First-principles data

proton bound to O at the 180° domain wall on (100) in tetragonal BaTiO3, with a and b clamped to SrTiO3, charge +1, defect at (0, 0.5, 0.5) of the non-polar parent's cell, one defect per 65 Å² of wall, wall moving held flat | r2SCAN on r2SCAN+rVV10 geometries (remark: not checked against measurements; uncorrected for its images' field, which can attract the wall) | easier-direction activation barrier for a domain-wall step across the defect 0.311 eV | Eb (wall step through the defect, harder direction) 0.323 eV | overall energy barrier for the domain wall to pass the defect, easier direction 0.324 eV | overall energy barrier for the domain wall to pass the defect, harder direction 0.327 eV
wurtzite GaN with Zn on 4.17% of the cation sites and Ta on 2.08% of the cation sites, stress-free, one quasi-random Ga45Zn2TaN48 cell, uniform polarization reversal through the layered hexagonal structure | DFT (PBEsol) (remark: the same calculation in r2SCAN+rVV10 missed its lab check; real films switch at far lower fields) | intrinsic coercive field from the maximum slope of the switching path, forward 35.4 MV/cm | intrinsic coercive field from the maximum slope of the switching path, backward 35.4 MV/cm
amorphous Ga-Zn mixed oxide with a molar Ga-to-Zn ratio of 1:2, O atom (bonded to 2 Ga and 2 Zn at 1.87 to 2.01 Å), defect-free, quenched sample 2 | r2SCAN with semicore states (remark: such values missed their lab check; a learned potential made the glass) | C_Q(¹⁷O) 2.44 MHz
N(Si)2 dangling-bond defect near the interfaces of Si3N4 with the polar faces of Al0.25Ga0.75N, 3.3 Å into the amorphous Si3N4 from interface 2, the N face, (000-1), of Al0.25Ga0.75N against Si3N4, total charge 0, reaction: N• + H2 → N-H + H | RPBE (remark: one path at one site in one model; the released atom ends up bonded, not free; not checked against measurements) | final-state energy relative to the isolated neutral dangling bond and gas-phase H2 0.09 eV | reaction energy ΔEr with non-interacting reactants and non-interacting products 0.61 eV
Rh [Fm-3m], in uniaxial strain normal to (100), lateral lattice held | r2SCAN meta-GGA (remark: run without spin, though a magnetic state lies lower at the highest stress) | lowest phonon frequency at 6% tensile strain (small-supercell wavevectors, translational modes excluded, negative if imaginary) 2.80 THz | lowest phonon frequency at 9% tensile strain (small-supercell wavevectors, translational modes excluded, negative if imaginary) 2.20 THz
gaseous InCl3(py), name: trichloro(pyridine)indium | ωB97M-V//ωB97X-D3(BJ) | Cl 3p contribution to the hole orbital after ionisation without geometry relaxation 99 % | root-mean-square radius of the orbital emptied on vertical ionisation 1.9 Å
Ru(10-15) with adsorbed CH3CHNHCH3 | RPBE//rev-vdW-DF2 (remark: the same calculation in rev-vdW-DF2 missed its lab check) | formation energy referenced to gas-phase CH4, NH3 and H2 2.39 eV
Si(100)-(2×1):F with F–Si–Si–F dimers, Cl atom (bonded to Si of the surface) of reacted BCl3 (split into BCl2F (with F from the slab, with no bond to the surface) and Cl (on Si)), coverage 0.85 per nm² | HSE06 ΔSCF on r2SCAN+rVV10 geometries (remark: not checked against measurements; other products may be lower) | Cl 2p3/2 core-level shift with respect to B-bound Cl in gaseous BCl3 -1.70 eV
monoclinic HfO2 [P21/c], Mo(Hf), net spin 0 μB at charge +2 and 1 μB at charge +1 | DD-r2SCAN (remark: the host also self-traps holes; such barriers missed their lab check, and real ones can be far lower) | classical hole capture barrier at charge +1 from the configuration coordinate diagram 0.54 eV | hole capture barrier from Marcus theory (initial charge state +1) 0.41 eV
α-cristobalite SiO2(101) with 4.9 single silanols per nm², C atom (in C13H17HfO4; bonded to H, 2 C and Hf; C-C 1.48 to 1.54 Å, C-Hf 2.29 Å) of the adsorbed product of the step O-Hf(MeCp)2(OMe)* + O3 → O-Hf(MeCp)(OMe)(MeCpO3)* (earlier: Hf(MeCp)2Me(OMe) binds at O-H and loses Me as CH4), coverage 0.61 per nm² | r2SCAN on r2SCAN+rVV10 geometries (remark: the product may have lower forms) | C Bader charge (ground state) -0.32 e | Bader charge on core-ionised C, counting the hole's positive charge -1.14 e | change in adsorbate Bader electron population from the ground state to the core-hole state (overestimates electron transfer) 0.10
anatase TiO2 co-doped with 2 La substituting for Ti and 2 interstitial H per 8 formula units, lowest arrangement found, stress-free, space group P-1, the ideal anatase cell's axes a ≤ b, single domain at 0 K and fixed strain | r2SCAN+rVV10 with PBEsol's Born charges and ε∞ (remark: this method missed its lab check; the anatase cell is partly reconstructed) | secant permittivity along b between ±1 MV/cm 25.9 | P(1 MV/cm) − P(0) along b 2.20 μC cm⁻² | ESD at 1 MV/cm along b 1.10 J/cm³
clean Mo(110), surface Mo atom (bonded to 10 Mo, and to O of the adsorbate; level with the adsorbate-free surface's top heavy atom; one of 2 alike) beside reacted MeOH (split into CH3O (on Mo) and H (on Mo)), coverage 0.89 per nm² | r2SCAN ΔSCF on r2SCAN+rVV10 geometries (remark: other products may be lower) | Mo 3d5/2 BE (vs. EF, one-point calibration to experiment) 227.82 eV | Mo 3d5/2 chemical shift referenced to the substrate's own Mo 3d5/2 line -0.08 eV | ΔBE_initial(Mo 3d5/2) vs. substrate peak 0.03 eV | Mo 3d5/2 XPS shift due to final-state effects, measured from the substrate's own peak -0.11 eV
monoclinic ZrO2 [P21/c], Cu on Zr's site, charge +1, spin 1, about C1 symmetry, nucleus: O with 1 Cu at 1.84 Å and 2 Zr at 2.36 to 2.44 Å, with the most spin | r2SCAN on HSE06 geometries (remark: a lower, rearranged state exists) | oxygen-17 quadrupole coupling constant (QCC) -9.91 MHz | Voronoi spin population of the atom 0.791 electrons
the reaction Mo(NH2)F* → Mo(NH)F* + H* on Mo/N-terminated β-Mo2N(001) | optB88-vdW//rev-vdW-DF2 (remark: this method puts whole depositions too far uphill) | ΔrE for separately adsorbed species -0.11 eV
amorphous In2O3, O atom (bonded to 4 In; 2.87 Å from the defect) at interstitial H (charge -1; as H on metal; nearest metals In at 1.8 Å, In at 2.0 Å, In at 3.1 Å, In at 3.4 Å and In at 3.4 Å) | r2SCAN meta-GGA (remark: not checked against measurements; a learned potential made the glass; usually not the lowest form at this charge; includes a lasting rearrangement of the glass; without the cell's charged background, about 0.2 eV higher per unit of positive charge; with the core hole its sign may differ) | initial-state chemical shift of the O 1s binding energy from its mean in the defect-free film 0.06 eV | ΔEB(O 1s, initial state) with respect to the same site in the defect-free cell -0.23 eV
MoP [P-6m2], Cu(Mo), rich limits set by the pure elements or spontaneous vacancies, ignoring other compounds | PBEsol on r2SCAN geometries (remark: not checked against measurements) | solution energy of Cu under Mo-rich conditions, relative to bulk Cu 2.46 eV | solution energy of Cu under P-rich conditions, relative to bulk Cu 0.94 eV